Calculated properties

aminated monoclinic HfO2(001), with 3.8 bridging NH2 and 3.8 bridging OH per nm², surface Hf atom (bonded to 5 O and N, and to F of the adsorbate; 1.2 Å below the adsorbate-free surface's top heavy atom; one of 2 alike) beside reacted MoF6 (split into F5Mo (on O) and F (on Hf)), coverage 0.95 per nm²; r2SCAN on r2SCAN+rVV10 geometries (remark: the surface is metastable, as it has a lower form; other products may be lower); Bader charge of Hf (ground state) 2.63 e; Bader charge of Hf (with the core hole, counting its charge) 2.79 e; range of the initial-state Hf 4f7/2 shifts over the like atoms (highest less lowest) 0.20 eV